Crystal, Space group, System, Functional, Remark, Result
Fe2Ge3Si, Fmm2, +1.5% shear strain between [001] and [010], PBEsol, -, "near-Fermi-level density of states (DOS, window half-width ≈ 0.4 eV) 0.460 states/eV per atom; largest local magnetic moment (spin contribution) 1.188 Bohr magnetons; ΔE vs. the undeformed cell 1.240 meV/atom; τ 1.966 GPa"
Ti₄CN₃, Pmmm, under 6 GPa pressure, PBEsol, -, "near-Fermi-level density of states (DOS, window half-width ≈ 0.4 eV) 0.349 states/eV per atom"
Pt₃LiPd, P2/m, -, SCAN, -, "near-Fermi-level density of states (DOS, window half-width ≈ 0.4 eV) 0.742 states/eV per atom"
CoNi3Ge2Si2, Pmm2, -2.4% uniaxial strain along [010], r2SCAN, -, "near-Fermi-level density of states (DOS, window half-width ≈ 0.4 eV) 0.350 states/eV per atom; longitudinal stress in uniaxial tension (+) or compression (−) -0.096 GPa"
Zr₂Ta₅C₇, C2/m, "ε_[001] = +0.8%, uniaxial", PBEsol, -, "near-Fermi-level density of states (DOS, window half-width ≈ 0.4 eV) 0.298 states/eV per atom; ΔE vs. the undeformed cell 1.205 meV/atom; longitudinal stress in uniaxial tension (+) or compression (−) 4.308 GPa"
NbMo₃S₇Se, Pm, (001) plane strained biaxially by -3%, GFN1-xTB (tight binding), doubtful: it relaxed to a cell whose proportions differ from the given one's by over 8%, "near-Fermi-level density of states (DOS, window half-width ≈ 0.4 eV) 0.376 states/eV per atom; ΔE vs. the undeformed cell 17.07 meV/atom; average of the two in-plane principal stresses (tension taken as positive) -5.694 GPa"
Si₂CGe, P3m1, (0001) plane strained biaxially by -1%, GFN1-xTB (tight binding), -, "near-Fermi-level density of states (DOS, window half-width ≈ 0.4 eV) 0.125 states/eV per atom; ΔE vs. the undeformed cell 2.083 meV/atom; average of the two in-plane principal stresses (tension taken as positive) -2.089 GPa"
TiW2NbO8, Pmmm, on the lattice of TiV2NbO8, PBE, -, "near-Fermi-level density of states (DOS, window half-width ≈ 0.4 eV) 0.560 states/eV per atom; spin polarization around the Fermi energy 0.98 %"